Computed values

| formula | symmetry | case | functional | mean density of states in a window of roughly ±0.4 eV centred on E_F [states/eV per atom] |
|---|---|---|---|---|
| Sc4IrCu2Zn | R-3m | neutral vacant Sc site (VSc) (14-fold site), supercell of 32 atoms | GGA-PBEsol | 0.686 |